Calculated properties

Ir<sub>5</sub>Mg<sub>6</sub>Zn (space group Cmmm) was studied in r²SCAN, where its unscreened plasma energy of free electrons equals 5.08 eV, its least unscreened plasma energy over polarisations equals 4.39 eV, its lowest plasmon equals 16.06 eV, its plasmonic quality −ε1/ε2 at 633 nm equals 0.61, its sunlight absorbed by an opaque piece equals 31 % and its daylight through a 10 nm film equals 27 %.
AgPu<sub>2</sub>S<sub>4</sub> (space group Fd-3m) was studied in r²SCAN+rVV10, where its unscreened plasma energy of free electrons equals 0.61 eV, its lowest plasmon equals 14.97 eV, its sunlight absorbed by an opaque piece equals 75 %, its daylight through a 10 nm film equals 65 % and its mean interband ε2 from 800 to 2500 nm equals 3.3.
Within r²SCAN, GeRh<sub>5</sub>Sn<sub>2</sub> (space group Pbam) is found to have a unscreened plasma energy of free electrons of 2.41 eV, a least unscreened plasma energy over polarisations of 2.08 eV, a lowest plasmon of 20.28 eV, a plasmonic quality −ε1/ε2 at 633 nm of 0.14, a sunlight absorbed by an opaque piece of 42 % and a daylight through a 10 nm film of 21 %.
ZrIrPt2 (space group P4/mmm) was studied in r²SCAN, where its unscreened plasma energy of free electrons equals 4.67 eV, its least unscreened plasma energy over polarisations equals 4.42 eV, its lowest plasmon equals 13.03 eV, its sunlight absorbed by an opaque piece equals 44 %, its daylight through a 10 nm film equals 18 % and its width of hyperbolic range equals 0.00 eV.
Within r²SCAN, PtS<sub>4</sub>Sc<sub>6</sub> (space group Cmcm) is found to have a unscreened plasma energy of free electrons of 2.49 eV, a least unscreened plasma energy over polarisations of 1.86 eV, a lowest plasmon of 18.13 eV, a plasmonic quality −ε1/ε2 at 633 nm of 0.44, a sunlight absorbed by an opaque piece of 45 % and a daylight through a 10 nm film of 48 %.
Within r²SCAN, Al<sub>2</sub>GaMgPd<sub>4</sub> (space group R-3m) is found to have a unscreened plasma energy of free electrons of 7.09 eV, a least unscreened plasma energy over polarisations of 6.13 eV, a lowest plasmon of 16.31 eV, a plasmonic quality −ε1/ε2 at 633 nm of 3.4, a sunlight absorbed by an opaque piece of 25 % and a daylight through a 10 nm film of 67 %.
Pd<sub>5</sub>SiZr (space group P4/mmm) was studied in r²SCAN, where its unscreened plasma energy of free electrons equals 2.93 eV, its least unscreened plasma energy over polarisations equals 2.75 eV, its sunlight absorbed by an opaque piece equals 44 %, its daylight through a 10 nm film equals 13 %, its width of hyperbolic range equals 0.00 eV and its mean interband ε2 from 800 to 2500 nm equals 22.
Within r²SCAN, Mg5RhAu4 (space group P4/mmm) is found to have a unscreened plasma energy of free electrons of 6.59 eV, a least unscreened plasma energy over polarisations of 5.59 eV, a lowest plasmon of 14.45 eV, a plasmonic quality −ε1/ε2 at 633 nm of 1.6, a sunlight absorbed by an opaque piece of 19 % and a daylight through a 10 nm film of 26 %.
Within r²SCAN, AgAl<sub>2</sub>CaZn<sub>2</sub> (space group P-3m1) is found to have a unscreened plasma energy of free electrons of 6.12 eV, a least unscreened plasma energy over polarisations of 4.75 eV, a lowest plasmon of 13.03 eV, a plasmonic quality −ε1/ε2 at 633 nm of 0.24, a sunlight absorbed by an opaque piece of 34 % and a daylight through a 10 nm film of 21 %.
CoErIn<sub>5</sub> (space group P4/mmm) was studied in r²SCAN, where its unscreened plasma energy of free electrons equals 4.42 eV, its least unscreened plasma energy over polarisations equals 3.54 eV, its lowest plasmon equals 12.61 eV, its sunlight absorbed by an opaque piece equals 39 %, its daylight through a 10 nm film equals 11 % and its width of hyperbolic range equals 0.00 eV.
BaZnSn3 (space group I4mm) was studied in r²SCAN, where its unscreened plasma energy of free electrons equals 5.71 eV, its least unscreened plasma energy over polarisations equals 2.09 eV, its lowest plasmon equals 11.33 eV, its sunlight absorbed by an opaque piece equals 38 %, its daylight through a 10 nm film equals 17 % and its width of hyperbolic range equals 0.63 eV.
Au<sub>4</sub>Ca<sub>2</sub>Zn<sub>3</sub> (space group Cmce) was studied in r²SCAN, where its unscreened plasma energy of free electrons equals 4.39 eV, its least unscreened plasma energy over polarisations equals 3.53 eV, its lowest plasmon equals 8.69 eV, its plasmonic quality −ε1/ε2 at 633 nm equals 1.2, its sunlight absorbed by an opaque piece equals 25 % and its daylight through a 10 nm film equals 30 %.